First-principles data

r²SCAN run on Dy2Sc3S6 (space group C2/m) (remark: 4f moments left out) finished: magnetic moment = 0.00 μB per atom
r²SCAN run on Hf5ZrC4 (space group C2/m) finished: magnetic moment = 0.00 μB per atom
r2SCANh run on CuAu-ordered Ga0.5Al0.5As finished: magnetic moment = 0.00 μB per atom
r2SCANh run on Cu7In8SnS16 (space group I-4) finished: magnetic moment = 0.00 μB per atom
r²SCAN run on RbTbSe4 (space group P4/nbm) (remark: 4f moments left out) finished: magnetic moment = 0.00 μB per atom
HSE06 run on Ag2HgGeSeS3 (space group Cm) finished: magnetic moment = 0.00 μB per atom
r²SCAN run on Mg2Co3Si (space group R-3m) (remark: the magnetic order is undecided) finished: magnetic moment = 0.00 μB per atom
r²SCAN run on Mo13Cr3 (space group Amm2) finished: magnetic moment = 0.01 μB per atom